Calculated properties

We ran PBEsol on HgZn2Cd2STe4 (P1) (P1 order with 56% unlike pairs) and found that its cell volume per atom is 29.5 A^3/atom.
When RuCo (Pmma) is calculated with PBEsol (remark: without LO-TO splitting), the highest Γ-point phonon frequency is 279 cm-1.
When Sr2InBi5 (I4/mmm) is calculated with PBEsol (remark: without LO-TO splitting), the highest Γ-point phonon frequency is 125 cm-1.
We ran N12 on TaW2Sn (Ama2) and found that its cell volume per atom is 17.0 A^3/atom.
We ran SCAN+rVV10 on Zr2BiAs (R-3m) and found that its cell volume per atom is 22.8 A^3/atom.
When Nb2W4C3N3 (P3m1) is calculated with r2SCAN+D3(BJ)-ATM+SOC, the formation energy per atom is -0.47 eV atom⁻¹.
We ran r²SCAN on InGaAlSb3 (Cm) ([001] axis strained uniaxially by -3%) and found that its cell volume per atom is 30.7 A^3/atom.
We ran PET-MAD-S 1.6 (machine-learned potential) on Mn2FeCo (Amm2) (biaxial ε∥ = -0.5%, (001) plane) and found that its cell volume per atom is 10.1 A^3/atom.
When EuFCl (P4/nmm) ([001] axis strained uniaxially by +2%) is calculated with PBEsol+SOC, the net magnetization is 2.32 Bohr magnetons per atom.
We ran PBEsol on MgMnCoPt (P-42m) ((100) plane strained biaxially by +2%, remaining dimensions unchanged) and found that its near-Fermi-level density of states (DOS, window half-width ≈ 0.4 eV) is 0.897 states/eV per atom, its spin polarization around the Fermi energy is 4.90 %, its largest atomic spin magnetic moment is 3.231 μ_B, its E_strained − E_unstrained is 10.75 meV per atom and its mean biaxial stress (tension positive) is 5.804 GPa.
We ran DSH on ordered CuI2Br0.5Cl0.5 (Pm) and found that its calculated smallest valence-to-conduction band gap at the same k-point is 2.155 eV.
We ran PET-OMat-S (machine-learned potential) on IrPt4Ag3 (P3m1) and found that its wavenumber of the lowest-lying optical phonon at the Brillouin zone centre (negative if imaginary) is 18.32 cm-1.